DFT results

Nb [Pm-3n] by DFT-LDA → D(E) averaged from about 0.2 eV below to about 0.2 eV above EF 1.469 states/eV per atom
S3 Se1 V1 Zr1 [Pm, No. 6], uniaxial [010] strain of -1.5% by r2SCAN+rVV10 → D(E) averaged from about 0.2 eV below to about 0.2 eV above EF 0.334 states/eV per atom, degree of spin polarisation around EF 79.44 %, largest single-site spin moment (m_max) 1.317 μ_B
Te2 V5 [I4/mmm, No. 139], keeping the Ta5Te2 lattice by r2SCAN+D3(BJ) → D(E) averaged from about 0.2 eV below to about 0.2 eV above EF 1.043 states/eV per atom
As3 Ge1 Ti2 [P-4m2, No. 115], keeping the Hf2GeAs3 lattice by r2SCAN+rVV10 → D(E) averaged from about 0.2 eV below to about 0.2 eV above EF 0.404 states/eV per atom
Au1 Cu3 [I4/mmm, No. 139], uniaxial [001] strain of +4.5% by SCAN → D(E) averaged from about 0.2 eV below to about 0.2 eV above EF 0.270 states/eV per atom, average Fermi velocity 10.69 10⁵ m/s
Gd2PdAl4Si2 [I4/mmm] by PBEsol+SOC → D(E) averaged from about 0.2 eV below to about 0.2 eV above EF 0.426 states/eV per atom, largest single-site spin moment (m_max) 6.750 μ_B, largest magnitude of the atomic orbital moment μL 0.068 μ_B
Al3 Co2 [P-3m1, No. 164] by LDA (VWN) → D(E) averaged from about 0.2 eV below to about 0.2 eV above EF 0.781 states/eV per atom
BaRu2SnO6 [P4/mmm] by TASK → D(E) averaged from about 0.2 eV below to about 0.2 eV above EF 0.260 states/eV per atom, degree of spin polarisation around EF -42.21 %, largest single-site spin moment (m_max) 1.686 μ_B
Ni1 Ru3 [Pmm2, No. 25], (001)-plane biaxial strain: +1.5% by DFT (PBEsol) → D(E) averaged from about 0.2 eV below to about 0.2 eV above EF 1.013 states/eV per atom, average Fermi velocity 3.595 10⁵ m/s, strain energy per atom 9.763 meV per atom, average in-plane normal stress (+ tensile, − compressive) 8.509 GPa
Ag8 Zr1 [I4/mmm, No. 139] by PBEsol+SOC → D(E) averaged from about 0.2 eV below to about 0.2 eV above EF 0.644 states/eV per atom
1T-tantalum(IV) sulfide, uniaxial [11-20] strain of -0.75% by r2SCAN+D3(BJ) → D(E) averaged from about 0.2 eV below to about 0.2 eV above EF 0.497 states/eV per atom, average Fermi velocity 5.345 10⁵ m/s, strain energy per atom 0.570 meV per atom, stress along the uniaxial loading direction (positive for tension) -1.253 GPa
Fe1 Mn2 Si1 [I4/mmm, No. 139] by PBEsol+SOC (remark: doubtful) → D(E) averaged from about 0.2 eV below to about 0.2 eV above EF 0.857 states/eV per atom, largest single-site spin moment (m_max) 2.356 μ_B, largest magnitude of the atomic orbital moment μL 0.014 μ_B
Ir2 Te1 [P6_3/mmc, No. 194], keeping the Pt2Te lattice by HSE06 hybrid DFT → D(E) averaged from about 0.2 eV below to about 0.2 eV above EF 0.822 states/eV per atom
C3 Lu2 W2 [C2/m, No. 12] by DFT (PBEsol) → D(E) averaged from about 0.2 eV below to about 0.2 eV above EF 0.291 states/eV per atom
Lu2 N4 Ta1 Zr1 [P2/m, No. 10] by r2SCAN meta-GGA → D(E) averaged from about 0.2 eV below to about 0.2 eV above EF 0.280 states/eV per atom
Al4 Bi1 Ga1 P4 [R3m, No. 160] by DFT (PBEsol) → D(E) averaged from about 0.2 eV below to about 0.2 eV above EF 0.105 states/eV per atom